Crystal	System	Method	Remark	Result
methylated amorphous SiO$_2$ model of SiOCH (2.8 × 10¹⁴ Si-CH$_3$/cm², 1.4 × 10¹⁴ OH/cm²) following chemisorption by O-H* + MoF$_6$ → O-MoF$_5$* + HF	H2 adsorbed, 1.45 nm² cell	r²SCAN+rVV10	one patch of a glass that a learned potential made; the slab may have a lower form	shortest adsorbate–surface H–O distance (H of the adsorbate, O of the surface) 2.90 Å; Bader charge of the adsorbate 0.00 e
non-crystalline Al$_2$O$_3$ with 7.2 surface OH groups per square nanometer	bis(ethylbenzene)molybdenum adsorbed on a full inhibitor layer of (dimethylamino)trimethylsilane (bound by SiMe3(NMe2) + H* → SiC3H9* + C2H7N; 2.7 per nm²), less one molecule per cell,, 1.11 nm² cell	r²SCAN+rVV10	crowded by its periodic images; one patch of a glass that a learned potential made; the slab has a lower form	shortest adsorbate–surface H–O distance (H of the adsorbate, O of the surface) 2.37 Å; height of the precursor Mo atom above the topmost heavy atom of the undisturbed layer 1.5 Å; Bader charge of the adsorbate 0.00 e